Simulation summary

rev-vdW-DF2 run on RuO4 (C2/c), +1% biaxial strain in the (001) plane finished: E(ε) − E(0) = -0.100 meV atom⁻¹, mean in-plane stress σ∥ (positive = tensile) = 0.243 GPa
DFT (r2SCAN) run on TiZrHf₂O₈ (P-42m, no. 111), +0.5% biaxial strain in the (001) plane finished: E(ε) − E(0) = 0.608 meV atom⁻¹, mean in-plane stress σ∥ (positive = tensile) = 2.345 GPa
DFT (PBEsol) run on In₃PdIrHf₃ (P-6, no. 174), -1% biaxial strain in the (11-20) plane (remark: doubtful) finished: E(ε) − E(0) = 2.529 meV atom⁻¹
DFT (PBEsol) run on K2Sn4SeS7 (P1), +3% biaxial strain in the (010) plane finished: E(ε) − E(0) = 5.770 meV atom⁻¹, mean in-plane stress σ∥ (positive = tensile) = 1.077 GPa
rVV10 run on laitakarite (Bi4Se3) (R-3m), +2.4% uniaxial strain along [11-20], other dimensions held finished: E(ε) − E(0) = 3.946 meV atom⁻¹, uniaxial stress (tension positive) = 1.670 GPa
EAM (force field) run on Co₆W₇ (R-3m, no. 166), -1.2% biaxial strain in the (10-10) plane finished: E(ε) − E(0) = 4.785 meV atom⁻¹, mean in-plane stress σ∥ (positive = tensile) = -4.579 GPa
MEAM (force field) run on CoCr₃ (Pm-3n, no. 223), +1.6% uniaxial strain along [001], other dimensions held finished: E(ε) − E(0) = 3.691 meV atom⁻¹, uniaxial stress (tension positive) = 5.871 GPa
PET-MAD-S 1.6 (machine-learned potential) run on ordered Zr₀.₅Ti₀.₅Ir₃ (Fm-3m, no. 225), +1.6% uniaxial strain along [001], other dimensions held finished: E(ε) − E(0) = 4.508 meV atom⁻¹, uniaxial stress (tension positive) = 6.119 GPa
DFT (r2SCAN) run on stannite SnHgCu₂Se₄ (I-42m, no. 121), +1.2% biaxial strain in the (001) plane finished: E(ε) − E(0) = 1.204 meV atom⁻¹, mean in-plane stress σ∥ (positive = tensile) = 0.705 GPa
DFT (r2SCAN) run on SrBaNa₂B₂O₆ (Cm, no. 8), -2% biaxial strain in the (100) plane finished: E(ε) − E(0) = 5.379 meV atom⁻¹, mean in-plane stress σ∥ (positive = tensile) = -3.302 GPa
PET-OMAD-S (machine-learned potential) run on spinel zinc gallate (Fd-3m, no. 227), +1% biaxial strain in the (001) plane finished: E(ε) − E(0) = 1.474 meV atom⁻¹, mean in-plane stress σ∥ (positive = tensile) = 2.220 GPa
DFT (PBEsol) run on WZ indium phosphide, -0.8% biaxial strain in the (10-10) plane finished: E(ε) − E(0) = 1.288 meV atom⁻¹, mean in-plane stress σ∥ (positive = tensile) = -1.010 GPa
DFT (PBEsol) run on CdPb₆S₇ (I4/mmm, no. 139), -0.5% biaxial strain in the (001) plane finished: E(ε) − E(0) = 0.673 meV atom⁻¹, mean in-plane stress σ∥ (positive = tensile) = -0.776 GPa
MACE-MPA-0 (machine-learned potential) run on IrFeYSi₂ (I-4m2, no. 119), +2% biaxial strain in the (001) plane finished: E(ε) − E(0) = 10.20 meV atom⁻¹, mean in-plane stress σ∥ (positive = tensile) = 4.969 GPa
DFT (r2SCAN) run on MgBi2O6 (P42/mnm), +3% uniaxial strain along [110] finished: E(ε) − E(0) = 8.171 meV atom⁻¹, uniaxial stress (tension positive) = 7.049 GPa
optB86b-vdW run on Al₂Ru (Fddd, no. 70), -2% biaxial strain in the (001) plane finished: E(ε) − E(0) = 13.36 meV atom⁻¹, mean in-plane stress σ∥ (positive = tensile) = -7.978 GPa
r2SCAN+rVV10 run on Ge₂MnTe₄ (R-3m, no. 166), +1.5% biaxial strain in the (0001) plane, other dimensions held (remark: doubtful) finished: E(ε) − E(0) = 3.738 meV atom⁻¹
PET-OMat-S (machine-learned potential) run on ZnZr₄Hf (P4/mmm, no. 123), -0.75% biaxial strain in the (100) plane finished: E(ε) − E(0) = 1.151 meV atom⁻¹, mean in-plane stress σ∥ (positive = tensile) = -1.131 GPa
DFT (r2SCAN) run on Al₅Cu₂AgNi₂ (C2/m, no. 12), -1.2% biaxial strain in the (010) plane (remark: doubtful) finished: E(ε) − E(0) = 3.439 meV atom⁻¹
DFT (PBEsol) run on ordered Hf₀.₅Ti₀.₅O₂ (P-42₁m, no. 113), +1.6% biaxial strain in the (001) plane, other dimensions held finished: E(ε) − E(0) = 7.424 meV atom⁻¹, mean in-plane stress σ∥ (positive = tensile) = 6.709 GPa
EAM (force field) run on Mo₃W₄ (R-3m, no. 166), -2.4% biaxial strain in the (0001) plane finished: E(ε) − E(0) = 29.40 meV atom⁻¹, mean in-plane stress σ∥ (positive = tensile) = -12.50 GPa
DFT (PBEsol) run on PbAuLa (P6₃mc, no. 186), +1.5% shear strain between [1-100] and [0001] finished: E(ε) − E(0) = 0.804 meV atom⁻¹, τ = 0.652 GPa
DFT (r2SCAN) run on AgHgSI (Pmma), +1.6% biaxial strain in the (001) plane finished: E(ε) − E(0) = 1.113 meV atom⁻¹, mean in-plane stress σ∥ (positive = tensile) = 0.402 GPa
MACE-MPA-0 (machine-learned potential) run on Pd₉MnTa₂ (I4/mmm, no. 139), +2.4% uniaxial strain along [100] (remark: not the ground state) finished: E(ε) − E(0) = 6.231 meV atom⁻¹, uniaxial stress (tension positive) = 5.085 GPa
DFT (PBEsol) run on LuY₂La₃O₉ (P3m1, no. 156), -1.5% biaxial strain in the (10-10) plane finished: E(ε) − E(0) = 2.239 meV atom⁻¹, mean in-plane stress σ∥ (positive = tensile) = -1.553 GPa
PET-OMAD-S (machine-learned potential) run on Al₂In₃PSb₄ (C2, no. 5), -1.5% biaxial strain in the (001) plane finished: E(ε) − E(0) = 3.302 meV atom⁻¹, mean in-plane stress σ∥ (positive = tensile) = -1.197 GPa
BEEF-vdW run on NaCaLuH6 (P-6), +1.6% biaxial strain in the (11-20) plane finished: E(ε) − E(0) = 1.733 meV atom⁻¹, mean in-plane stress σ∥ (positive = tensile) = 1.694 GPa
PET-OMat-S (machine-learned potential) run on Nb2S3Te, sheet, +1.6% uniaxial strain along a shortest lattice vector finished: E(ε) − E(0) = 1.216 meV atom⁻¹, uniaxial stress as force per unit width (positive for tension) = 0.709 N/m
DFT (r2SCAN) run on Al₄CaBaO₈ (Pm, no. 6), -2.25% biaxial strain in the (100) plane (remark: doubtful: two programs disagree under PBEsol) finished: E(ε) − E(0) = 11.28 meV atom⁻¹
PET-MAD-S 1.6 (machine-learned potential) run on PdZr₂Si₂ (Immm, no. 71), +1% uniaxial strain along [010] finished: E(ε) − E(0) = 0.867 meV atom⁻¹, uniaxial stress (tension positive) = 1.717 GPa
DFT-LDA run on CoTa (Pm-3m, no. 221), -1% biaxial strain in the (001) plane (remark: not the ground state; doubtful) finished: E(ε) − E(0) = -1.278 meV atom⁻¹, mean in-plane stress σ∥ (positive = tensile) = 1.325 GPa
MACE-MPA-0+D3(BJ) (machine-learned potential) run on SnZrO3 (P4mm), -0.5% uniaxial strain along [110] finished: E(ε) − E(0) = 0.141 meV atom⁻¹, uniaxial stress (tension positive) = -0.612 GPa